Calculations on the (110) orthorhombic AgCuO4 surface (space group Imma, #74) (film 8.1 angstroms in thickness) with DFT-PBEsol yield an E_surf of 0.0 J m⁻².
Calculations on the (100) tetragonal BaSrHfZrO6 surface (space group I-4, #82) (film 11.7 angstroms in thickness) with DFT-PBE yield an E_surf of 1.1 J m⁻².
Calculations on the (100) marcasite-type OsSb2 surface (film 8.9 angstroms in thickness) with DFT (LDA) yield an E_surf of 2.3 J m⁻².
Calculations on the (100) orthorhombic PtPdGeSi surface (space group Pmn2_1, #31) (film 3.6 angstroms in thickness) with DFT-PBEsol (remark: doubtful: it includes the strain energy of another functional's geometry) yield an E_surf of 1.2 J m⁻².
Calculations on the (110) tetragonal VTaC2 surface (space group P4/mmm, #123) (film 4.3 angstroms in thickness) with PET-OMAD-S (machine-learned potential) yield an E_surf of 1.6 J m⁻².
Calculations on the (001) FeSi-type AuBe surface (film 9.3 angstroms in thickness) with PBEsol+D3(BJ) (remark: doubtful: it includes the strain energy of another functional's geometry) yield an E_surf of 2.3 J m⁻².
With DFT-PBEsol, we obtain for the (111) cubic Al3Ag surface (space group Pm-3m, #221) (film 11.6 angstroms in thickness) an E_surf of 0.8 J m⁻².
With DFT-PBEsol, we obtain for the (001) orthorhombic NiFe surface (space group Pmma, #51) (film 4.3 angstroms in thickness) an E_surf of 2.4 J m⁻².
Calculations on the (110) CuAu-I-type PtMn surface (film 10.1 angstroms in thickness) with SevenNet-0 (machine-learned potential) (remark: not the ground state) yield an E_surf of 1.2 J m⁻².
Calculations on the (110) zinc-blende ZnS surface (space group F-43m, #216) (film 5.7 angstroms in thickness) with rev-vdW-DF2 (remark: doubtful: it includes the strain energy of another functional's geometry) yield an E_surf of 0.6 J m⁻².
With DFT-PBEsol, we obtain for the (11-20) surface of PdNi (space group R-3m) (4.0 Å film) an E_surf of 2.2 J m⁻².
Calculations on the (110) L10 AuCu surface (film 12.0 angstroms in thickness) with MACE-MPA-0 (machine-learned potential) yield an E_surf of 1.0 J m⁻².
With WC, we obtain for the (11-20) rhombohedral Ti2CN surface (space group R-3m, #166) (film 6.1 angstroms in thickness) (remark: doubtful: it includes the strain energy of another functional's geometry) an E_surf of 3.5 J m⁻².
Calculations on the (11-20) hexagonal TiO2 surface (space group P6_222, #180) (film 9.5 angstroms in thickness) with SevenNet-0 (machine-learned potential) yield an E_surf of 0.7 J m⁻². Experiment gives TiO2 (rutile, P42/mnm) a mean surface energy of 2.2 J/m² (surface enthalpy).
With DFT-PBEsol, we obtain for the (11-20) surface of HfNbC2 (space group R-3m) (9.7 Å film) (remark: doubtful: it includes the strain energy of another functional's geometry) an E_surf of 3.6 J m⁻².
With rev-vdW-DF2, we obtain for the (11-20) WC-type TaN surface (film 5.9 angstroms in thickness) (remark: doubtful: it includes the strain energy of another functional's geometry) an E_surf of 3.5 J m⁻².